amorphous InGaZnO4, O atom (of a hydroxyl; neighbours In at 2.10 Å (which has 6 O), In at 2.14 Å (5 O); H at 0.995 Å; 1.0 Å from the defect) at interstitial H (charge +1; as a hydroxyl; nearest metals Zn at 2.6 Å, In at 2.6 Å, Ga at 2.6 Å, In at 2.7 Å and Zn at 2.8 Å) by r2SCAN ΔSCF (remark: a learned potential made the glass; includes a lasting rearrangement of the glass; without the cell's charged background, about 0.2 eV higher per unit of positive charge) → oxygen 1s core-level binding energy minus its mean value in the film without defects 0.44 eV
Co (space group P6_3/mmc), pure shear stress on the (11-22) plane in the [-1-123] direction by PBEsol → normal strain εn across the shear plane at γ = 1.4% 0.0 %, normal strain εn across the shear plane at γ = 3.5% 0.3 %, normal strain εn across the shear plane at γ = 7% 0.9 %, normal strain εn across the shear plane at γ = 10.5% 1.9 %, normal strain εn across the shear plane at γ = 12.2% 2.6 %, normal strain εn across the shear plane at γ = 14% 3.3 %
fluorine substituting for oxygen in amorphous indium gallium oxide with In:Ga = 1:2, site-averaged by r2SCAN (remark: a learned potential made the glass; not checked against measurements) → Fermi level, counted upwards from the conduction band minimum, at which the ion takes two electrons and parts into a neutral O vacancy and a distant ion (charge +1) 0.62 eV
bare (10-10) surface of AlN, etch step CH2F2(g) → CH2 (on 1 N) + 2 F (each on 1 Al), with the surface's Al-N formed, and Al-N parted (CH2F2 breaking its C-F bond), lateral cell size: 0.93 nm² by rev-vdW-DF2//r2SCAN+rVV10 (remark: not checked against measurements; crowded by its periodic images) → reactant adsorption energy (negative if bound) -0.82 eV, ΔE (separated reactants → product) -5.34 eV
Fe6 cluster adsorbed on clean GaN(10-10), lowest total energy among the structures sampled, no cluster-surface reaction by HSE06+D3(BJ)//r2SCAN+rVV10 (remark: the same calculation in r2SCAN+rVV10 missed its lab check; a larger cell may hold a lower, longer shape; the flat form isn't level) → Eb = (E_slab + n E_atom − E_cluster/slab)/n 2.89 eV
diamond-cubic Ge (space group Fd-3m), S-vacancy complex, overall spin moment 0 μB when the defect charge is 0, 1 μB when it is -1 by HISS (remark: the spin is unsure; such barriers missed their lab check, and real ones can be far lower) → ΔEb for e⁻ capture (Marcus), initial charge state 0 0.65 eV, Marcus barrier height for hole trapping at the defect with charge -1 0.19 eV
interstitial O near the interface of SiO2 on Si0.5Ge0.5(001) strained to Si, 0.1 Å into the Si0.5Ge0.5 from interface 1, bonded to 2 Si at charge 0, bonded to 2 Si at charge -2, Fermi level at the VBM of Si0.5Ge0.5, against O2 molecules by HISS (remark: one site in one model; its rebonding leaves an atom further out short of a bond; not checked against measurements) → formation energy, charge state -1 -0.67 eV, formation energy, charge state -2 0.10 eV
HBr/Cu2O(111) (4.8 molecules nm⁻² adsorbed on the clean surface), reaction HBr(g) → HBr(surface, split or whole), in-plane supercell area: 1.24 nm2 by r2SCAN+rVV10 (remark: not checked against measurements; a rebuilt layer, which a real surface needn't reach) → mean reaction energy between zero coverage and this coverage -2.01 eV, incremental reaction energy, averaged from 2.4 per nm² up to this coverage -1.71 eV
gas-phase formation of MoH2F4 and SiH3F from MoHF5 and SiH4 via ligand exchange by ωB97M-V//ωB97X-D3(BJ) (remark: not checked against measurements; a lower saddle may exist) → enthalpy of activation at 298 K (singlet pathway, from separated reactants) 56.2 kJ/mol
a-GeS2, reaction Ge-S + HBr → Ge-Br + H-S of one molecule with one Ge-S bond, breaking one 2.21 Å bond, chosen for its low saddle-point energy, between an attacked Ge with 4 S ligands and a leaving S linking 2 Ge at an angle of 99° by PBE0-D3(BJ) on r2SCAN+rVV10 geometries (remark: not checked against measurements; a learned potential made the glass) → pre-reaction complex (PRC) formation energy from the free gas molecule and the empty glass host -0.51 eV
NiSi2 (space group Fm-3m), interstitial Na by PBEsol on r2SCAN geometries (remark: not checked against measurements) → dissolution energy of Na, referenced to bulk Na 3.24 eV
CH3C(O)CHC(CH2)O* → CH3CCHC(CH2)O* + O*, Al/Cu-terminated η2-CuAl(001), axes b < c < a by r2SCAN+rVV10//rev-vdW-DF2 (remark: the same calculation in rev-vdW-DF2 missed its lab check) → activation barrier relative to the adsorbed reactant 1.33 eV